First-principles data

We ran band alignment in DD-RSH-CAM (as a correction to r2SCAN+rVV10) on the (100) surface of Cu2Al2SeS3 in Pm (against: water) and found that its band-edge margin for H₂ production at pH 7 with the DD-RSH-CAM functional is 1.10 eV, its DD-RSH-CAM driving force for water oxidation at pH 7 is 0.61 eV and its lower of the DD-RSH-CAM driving forces for HER and OER at pH 7 is 0.61 eV. We ran r2SCAN on TlPb2Cl7 in C2/m and found that its r2SCAN electronic dielectric constant is 4.42.